Calculated properties

At the HSE06+D3(BJ) level, S at the Se position (next to 2 In, 1 Sb and 1 Se) in InSbSe4 (P2/m, #10) (1 out of 16) shows a density of states within about 0.4 eV of the Fermi level of 0.406 states/eV per atom.

At the DFT (PBEsol) level, Ag at the Mg position (next to 1 Bi, 1 In and 10 Mg) in Mg14InBi (P-6m2, #187) (1 out of 42) (remark: doubtful) shows a density of states within about 0.4 eV of the Fermi level of 0.416 states/eV per atom.

At the TASK level, a neutral vacancy on the Si sublattice (4-fold site) in YIrPtSi2 (P4/nmm, #129) (40-atom host supercell) shows a density of states within about 0.4 eV of the Fermi level of 0.296 states/eV per atom.

At the HSE06 hybrid DFT level, YbAuIn2 (Cmcm, #63) shows a density of states within about 0.4 eV of the Fermi level of 0.263 states/eV per atom.

According to HSE06 hybrid DFT, Bi at the Sb position in Ba3SbO6 (R-3, #148) (1 out of 4) has a density of states within about 0.4 eV of the Fermi level of 0.559 states/eV per atom.

According to r2SCAN+SOC, Sr2MgIn7 (P-4m2, #115) has a density of states within about 0.4 eV of the Fermi level of 0.273 states/eV per atom.

At the r2SCAN meta-GGA level, Ag2Al (P2/m) shows a density of states within about 0.4 eV of the Fermi level of 0.249 states/eV per atom.

According to DFT (PBEsol), RuAgBi2O6 (R3, #146) (remark: doubtful: the moment doesn't fit the electron count, so bands are partly filled on this k-mesh) has a density of states within about 0.4 eV of the Fermi level of 0.495 states/eV per atom, a spin polarisation near the Fermi level of -3.44 % and a largest spin moment on one atom of 0.317 μB.